According to r2SCAN, Zr3O3N2 (No. 63) has a specific heat at constant volume at 298 K of 0.428 J/g·K. At the r2SCAN level, Ca6MnN5 (P63/mcm) shows a specific heat at constant volume at 298 K of 0.679 J/g·K. At the r²SCAN+rVV10 level, Sr3BiP (strontium bismuth phosphide) (No. 62) shows a specific heat at constant volume at 298 K of 0.239 J/g·K. According to r²SCAN+U+rVV10, MnPdO4 (manganese palladium oxide) (No. 12) has a specific heat at constant volume at 298 K of 0.460 J/g·K. At the r²SCAN+U level, Mg2Co3O8 (P-1) shows a specific heat at constant volume at 298 K of 0.635 J/g·K. According to r2SCAN, YAg3Sc2Se6 (yttrium silver scandium selenide) (No. 12) has a specific heat at constant volume at 298 K of 0.297 J/g·K. According to r²SCAN+U, Mg6MnVO8 (P4/mmm) has a specific heat at constant volume at 298 K of 0.801 J/g·K. At the r2SCAN level, orthorhombic Dy2TiO5 shows a specific heat at constant volume at 298 K of 0.340 J/g·K. According to r²SCAN+rVV10, Cs2AgNbSe4 (Fddd) has a specific heat at constant volume at 298 K of 0.245 J/g·K. According to r2SCAN, half-Heusler HfCoSb has a specific heat at constant volume at 298 K of 0.195 J/g·K. According to r²SCAN+rVV10, Ba2MnHfSe5 (barium manganese hafnium selenide) (No. 36) has a specific heat at constant volume at 298 K of 0.240 J/g·K. According to r2SCAN, CuS2O7 (No. 2) has a specific heat at constant volume at 298 K of 0.662 J/g·K.